Simulation summary

Formula & Case & Method & Remark & Result \\
\hline
Ni at the coincidence-site interface joining Mo(110) to TiN(001) & one solute per 0.84 nm² of interface, lattice-matched at 12:10 surface cells with a 26.2° twist, mismatch strain of -1.9% and -4.1% taken up by TiN & PBEsol & the same calculation in r2SCAN missed its lab check; an idealized interface, with no sites tried inside the TiN; the fracture surfaces are metastable & Rice-Wang ΔW_sep per solute, solute retained on the cleaved TiN surface (< 0 embrittling) 3.42 eV \\
Ru segregated at the Σ3 (111)[11̄0] symmetric tilt grain boundary in fcc Ir & one solute per 0.77 nm² of boundary area & RPBE & only its sign in r2SCAN was checked against measurements & Δ(2γ_int) per solute atom in the Rice-Wang model, solute at its most stable site on either fracture surface (negative = embrittling) -0.05 eV \\